## antiperovskite Ba₃SnO (space group Pm3̄m, cubic), Al in dilute solid solution
r2SCAN+rVV10 results
remark: it replaces Sn; with a chemical potential of -2.71 eV for the replaced atom
ΔH_sol (elemental solute reference): -0.40 eV

## Li₁₅Pd₄ (space group I4̄3d, cubic), Zr in dilute solid solution
r²SCAN results
remark: it replaces Li; with a chemical potential of -0.05 eV for the replaced atom
ΔH_sol (elemental solute reference): 0.25 eV

## B2 nickel monoaluminide (space group Pm3̄m, cubic), Rh in dilute solid solution
r²SCAN results
remark: it replaces Ni; with a chemical potential of -0.83 eV for the replaced atom
ΔH_sol (elemental solute reference): -1.56 eV

## tetragonal WSi2 (space group I4/mmm), dilute Rh solute
r²SCAN results
remark: it replaces W; with a chemical potential of -0.94 eV for the replaced atom
ΔH_sol (elemental solute reference): -0.02 eV

## Sb₈Te₉ (space group R3̄m, rhombohedral), Si in dilute solid solution
r2SCAN+rVV10 results
remark: it replaces Sb; with a chemical potential of -0.02 eV for the replaced atom
ΔH_sol (elemental solute reference): 0.61 eV

## titanium(II) sulfide (space group P6̄m2, hexagonal), Si in dilute solid solution
r²SCAN results
remark: it replaces S; with a chemical potential of -2.97 eV for the replaced atom
ΔH_sol (elemental solute reference): 0.29 eV

## hexagonal WC (space group P-6m2), dilute Si solute
r²SCAN results
remark: it replaces C; with a chemical potential of -0.35 eV for the replaced atom
ΔH_sol (elemental solute reference): 3.12 eV

## θ-TaN (space group P-6m2), dilute Cu solute
r²SCAN results
remark: it replaces Ta; with a chemical potential of -1.59 eV for the replaced atom
ΔH_sol (elemental solute reference): 2.68 eV

## YPd₂Ge₂ (space group I4/mmm, tetragonal), Ga in dilute solid solution
r²SCAN results
remark: it replaces Ge; with a chemical potential of -0.35 eV for the replaced atom
ΔH_sol (elemental solute reference): -0.35 eV

## rhombohedral bismuth, Ta in dilute solid solution
r2SCAN+rVV10 results
remark: it replaces Bi
ΔH_sol (elemental solute reference): 3.05 eV
dissolution enthalpy under solute-saturated conditions: 3.05 eV
volume difference relative to the pure host: -19.7 Å³ per solute atom

## Ba₂Nb₅O₉ (space group P4/mmm, tetragonal), Ir in dilute solid solution
r²SCAN results
remark: it replaces Nb; with a chemical potential of -0.64 eV for the replaced atom
ΔH_sol (elemental solute reference): 2.96 eV

## L10 MnPd (space group P4/mmm), dilute Si solute
r²SCAN results
remark: it replaces Mn; with a chemical potential of -0.74 eV for the replaced atom
ΔH_sol (elemental solute reference): -0.06 eV

## G-phase MnAl₁₂, Fe in dilute solid solution
r²SCAN results
remark: it replaces Mn; with a chemical potential of -0.93 eV for the replaced atom
ΔH_sol (elemental solute reference): -0.76 eV

## Co2N (space group Pnnm), dilute Nb solute on Co's site
r²SCAN results
remark: with a chemical potential of 0.0 eV for the replaced atom
ΔH_sol (elemental solute reference): -1.37 eV

## Y₅Si₄ (space group Pnma, orthorhombic), As in dilute solid solution
r²SCAN results
remark: it replaces Si; with a chemical potential of -1.37 eV for the replaced atom
ΔH_sol (elemental solute reference): -2.54 eV

## L10 iron platinum, Cu in dilute solid solution
r²SCAN results
remark: it replaces Fe; with a chemical potential of -0.43 eV for the replaced atom
ΔH_sol (elemental solute reference): -0.14 eV

## Zr₃CuO (space group Cmcm, orthorhombic), La in dilute solid solution
r²SCAN results
remark: it replaces Zr; with a chemical potential of -0.15 eV for the replaced atom
ΔH_sol (elemental solute reference): 0.79 eV

## NiPtSi₂ (space group P2₁/m, monoclinic), Ga in dilute solid solution
r²SCAN results
remark: it replaces Si; with a chemical potential of -0.37 eV for the replaced atom
ΔH_sol (elemental solute reference): -0.51 eV

## graphite (C) (space group P63/mmc), dilute N solute on C's site
r2SCAN+rVV10 results
ΔH_sol (elemental solute reference): 0.82 eV
dissolution enthalpy under solute-saturated conditions: 0.82 eV
volume difference relative to the pure host: -1.8 Å³ per solute atom
strongest solute–vacancy binding energy among neighboring sites: 3.02 eV

## ZrCu2Zn (space group Fm-3m), dilute Co solute
r²SCAN results
remark: it replaces Cu; with a chemical potential of -0.11 eV for the replaced atom
ΔH_sol (elemental solute reference): 0.03 eV

## face-centered cubic elemental silver, Mn in dilute solid solution
r²SCAN results
remark: it replaces Ag
ΔH_sol (elemental solute reference): 0.21 eV
dissolution enthalpy under solute-saturated conditions: 0.26 eV
volume difference relative to the pure host: -1.1 Å³ per solute atom
magnetic moment of the solute atom: 4.4 Bohr magnetons

## ThCr2Si2-type BaRu₂As₂, V in dilute solid solution
r²SCAN results
remark: it replaces Ru; with a chemical potential of -0.48 eV for the replaced atom
ΔH_sol (elemental solute reference): -0.07 eV

## Hf₂PdSb₃ (space group P4̄m2, tetragonal), Mn in dilute solid solution
r²SCAN results
remark: it replaces Pd; with a chemical potential of -1.09 eV for the replaced atom
ΔH_sol (elemental solute reference): -0.17 eV

## rock-salt ScS (space group Fm-3m), dilute Si solute
r²SCAN results
remark: it replaces S; with a chemical potential of -4.1 eV for the replaced atom
ΔH_sol (elemental solute reference): -1.75 eV

## D019 Mn₃Sn, Ga in dilute solid solution
r²SCAN results
remark: it replaces Sn; with a chemical potential of -0.16 eV for the replaced atom
ΔH_sol (elemental solute reference): -0.36 eV

## V₃Au₂ (space group I4/mmm, tetragonal), Cr in dilute solid solution
r²SCAN results
remark: it replaces Au; with a chemical potential of -0.21 eV for the replaced atom
ΔH_sol (elemental solute reference): 0.48 eV

## LaAsS (space group Pnma), dilute Al solute
r²SCAN results
remark: it replaces La; with a chemical potential of -4.53 eV for the replaced atom
ΔH_sol (elemental solute reference): 0.65 eV

## dizirconium silicide (space group I4/mcm, tetragonal), P in dilute solid solution
r²SCAN results
remark: it replaces Si; with a chemical potential of -2.48 eV for the replaced atom
ΔH_sol (elemental solute reference): -3.64 eV

## La₃HfBi₅ (space group P6₃/mcm, hexagonal), In in dilute solid solution
r2SCAN+rVV10 results
remark: it replaces Bi; with a chemical potential of -0.48 eV for the replaced atom
ΔH_sol (elemental solute reference): 0.39 eV

## SrRh₂Ge₂ (space group I4/mmm, tetragonal), Ga in dilute solid solution
r²SCAN results
remark: it replaces Ge; with a chemical potential of -1.63 eV for the replaced atom
ΔH_sol (elemental solute reference): -1.55 eV

## rhodium monotelluride (space group P6₃/mmc, hexagonal), Si in dilute solid solution
r²SCAN results
remark: it replaces Te; with a chemical potential of -0.73 eV for the replaced atom
ΔH_sol (elemental solute reference): -1.47 eV

## MgZr5N6 (space group C2/m), dilute Cu solute
r²SCAN results
remark: it replaces Mg; with a chemical potential of -1.76 eV for the replaced atom
ΔH_sol (elemental solute reference): 1.28 eV